{"compound": "Al₂MnTe₄", "space_group": "Fd3̄m, no. 227", "method": "r2SCAN+rVV10", "electron DOS mass mde [m0]": 0.42, "300 K effective density of conduction-band states NC [cm^-3]": 6.8e+18, "separation between the lowest conduction band and the next one of the same spin [eV]": 0.02, "hole eff. mass [m0]": 0.42, "mdh* [m0]": 0.58, "effective density of states in the valence band at room temperature [cm^-3]": 1.1e+19}
{"compound": "In₂PdLa₆", "space_group": "P6̄2m, no. 189", "method": "DFT (r2SCAN)", "computed VBM–CBM gap [eV]": 0.00}